Computed values

interstitial O near the interface of SiO2 on Si(001), 0.4 Å into the Si from interface 1, bonded to 2 Si at charge +2, bonded to 2 Si at charge -2 by HSE06 (remark: one site in one model; one charge is only metastable; includes a wider rearrangement of the stack; its rebonding leaves an atom further out short of a bond; this method missed its lab check) → transition level above valence band of Si (-1/-2) 1.29 eV, transition level below conduction band of Si (-1/-2) -0.16 eV, transition level above valence band of amorphous SiO2 (-1/-2) 4.89 eV, transition level below conduction band of amorphous SiO2 (-1/-2) 2.59 eV
interstitial hydrogen near the interface between Si2N2O and Si(001), interface 1, 1.0 Å deep in Si, 1 bonded Si neighbours when charged +1, 1 when charged -1 by HSE06 (remark: one site in one model; a metastable level; its depth differs with its charge; this method missed its lab check) → transition level above valence band of Si (0/-1) 0.85 eV, transition level below conduction band of Si (0/-1) 0.28 eV, transition level above valence band of amorphous Si2N2O (0/-1) 2.35 eV, transition level below conduction band of amorphous Si2N2O (0/-1) 2.66 eV
N_Si in the vicinity of the Si3N4/Si(001) interface, located in Si, interface 2 at a distance of 9.0 Å by TASK (remark: one site in one model; one charge is only metastable; the same calculation in HSE06 missed its lab check) → transition level above valence band of Si (+1/0) -0.19 eV
C_Si + H near the HfO2/Si(001) interface, in the silicon, 3.2 Å away from interface 1 with HfO2, top (001) face by HSE06 (remark: one site in one model; one charge is only metastable; the passivant doesn't stay bonded at the defect; its depth differs with its charge; this method missed its lab check) → transition level above valence band of Si (+1/0) 1.55 eV
interstitial H near the interfaces of ZrO2 over SiO2 on Si(001), depth 1.0 Å into a-ZrO2 from the second SiO2–ZrO2 interface (interface 3), q = +1: 1 O neighbours, q = -1: 2 Zr neighbours by HSE06 (remark: one site in one model; one charge is only metastable; the H stays a proton, with its electrons on the stack's own atoms; this method missed its lab check) → transition level above valence band of Si (+1/0) 1.87 eV, transition level below conduction band of Si (+1/0) -0.75 eV, transition level above valence band of amorphous ZrO2 (+1/0) 5.15 eV, transition level below conduction band of amorphous ZrO2 (+1/0) -0.09 eV, transition level above valence band of amorphous SiO2 (+1/0) 5.72 eV, transition level below conduction band of amorphous SiO2 (+1/0) 1.75 eV
interstitial hydrogen near the interface between Al2O3 and Si(001), 7.9 Å into the Si from interface 2, lower (001) face of Si against Al2O3, bonded to 2 Si at charge +1 and to 1 Si at charge -1 by r2SCAN (remark: one site in one model; its depth differs with its charge; the same calculation in HSE06 missed its lab check) → transition level above valence band of Si (+1/-1) 0.55 eV
interstitial H near the interface of Hf0.5Zr0.5O2/SiO2 on Si(001), 0.7 Å into the amorphous SiO2 from interface 1, the upper (001) face of Si against SiO2, bonded to 2 Si at charge +1, bonded to 1 Si at charge -1 by HISS (remark: one site in one model; not converged with the cell's size; its depth differs with its charge; the same calculation in HSE06 missed its lab check) → transition level above valence band of Si (+1/-1) 0.97 eV
near-interface V_Si in the HfO2/SiO2/Si(001) gate stack, 7.2 Å inside the Si from Si/SiO2 interface 1 (top (001) face of Si), site with 4 bonds to Si by TASK (remark: one site in one model; a nearby site is lower; a lower state of another sort isn't counted; the defect moves or rebonds away from this site; the same calculation in HSE06 missed its lab check) → transition level above valence band of Si (0/-1) 0.38 eV
W_Si in the vicinity of the Si4O5N2/Si(001) interface, layer: amorphous Si4O5N2, distance from interface 2: 1.4 Å, bonded atoms: 1 N + 3 O by TASK (remark: one site in one model; one charge is only metastable; includes a wider rearrangement of the stack; its rebonding leaves an atom further out short of a bond; the same calculation in HSE06 missed its lab check) → transition level above valence band of Si (-1/-2) 1.21 eV